DFT results

| Compound | System | Theory | Remark | Result |
|---|---|---|---|---|
| C2 adsorbed on Al-terminated θ-CuAl2(001) | - | rev-vdW-DF2 | - | nearest surface Al distance from adsorbate C 2.02 Å; nearest surface Cu distance from adsorbate C 2.09 Å; C–C bond distance in the adsorbate 1.39 Å |
| CH3 adsorbed on Al-terminated Al3Ti(110) | - | rev-vdW-DF2 | - | nearest surface Al distance from adsorbate C 2.01 Å; d_C–H of the adsorbed species 1.10 Å |
| CHC/Al₃Sc(111) with mixed Al/Sc termination | - | rev-vdW-DF2 | - | nearest surface Al distance from adsorbate C 1.95 Å; nearest surface Sc distance from adsorbate C 2.34 Å; C–C bond distance in the adsorbate 1.50 Å; d_C–H of the adsorbed species 1.11 Å |
| tmm adsorbed on Al-terminated RuAl(100) | tmm: trimethylenemethane | rev-vdW-DF2 | - | nearest surface Al distance from adsorbate C 2.13 Å; maximum C–C bond distance in the adsorbate 1.45 Å |
| C₂H₂/NiAl(110) with mixed Al/Ni termination | - | rev-vdW-DF2 | - | nearest surface Al distance from adsorbate C 2.02 Å; nearest surface Ni distance from adsorbate C 2.10 Å; d_C–H of the adsorbed species 1.10 Å; C–C bond distance in the adsorbate 1.40 Å |
| InMe3 adsorbed on bare α-Al2O3(0001) | molecularly adsorbed at 0.73 per nm² | r2SCAN+rVV10 | at best metastable, as a reacted form is lower in r2SCAN+rVV10 | minimum C-Al distance between adsorbate C and surface Al 2.37 Å; largest change in indium-carbon bond length on adsorption 0.026 Å |